Calculations on the V_C-Ti_Si associate in 4H-silicon carbide (4H polytype, charge -1, spin 1/2, on the hexagonal site of C and the quasi-cubic site of Si, about Cs symmetry, nucleus: Si with 3 C at 1.90 to 1.91 Å and 1 Ti at 2.63 Å, 2.63 Å from the atom with the most spin) with PBEsol on HSE06 geometries yield a Voronoi spin population of the atom of 0.024 electrons.

With DD-PBE0 on HSE06 geometries, we obtain for Cr on Si's site in diamond cubic Si in Fd-3m (charge -1, spin 3/2, about C3v symmetry, nucleus: Si with 4 Si at 2.36 Å, 5.95 Å from the atom with the most spin, mean of 6 alike) a Voronoi spin population of the atom of -0.011 electrons.

With HSE06 hybrid DFT, we obtain for a Zr_Si center in alpha-quartz silica in P3221, #154 (charge -1, spin 1/2, about C2 symmetry, nucleus: Zr with 4 O at 2.00 to 2.02 Å, part of the defect and with the most spin) (remark: a lower, rearranged state exists) a Voronoi spin population of the atom of 0.644 electrons, a l = 0 projected spin population in the atom's PAW sphere of 0.088 electrons, a p-projected spin magnetization within the atom's PAW sphere of -0.004 electrons, an integrated d spin density inside the atomic PAW sphere of 0.393 electrons and a f-projected spin magnetization within the atom's PAW sphere of 0.001 electrons.

Calculations on a Cr_Si center in β-silicon nitride (charge -2, spin 2, about Cs symmetry, nucleus: Si with 4 N at 1.66 to 1.75 Å, 3.01 Å from the atom with the most spin, mean of 2 alike) with PBEsol on HSE06 geometries yield a Voronoi spin population of the atom of 0.015 electrons.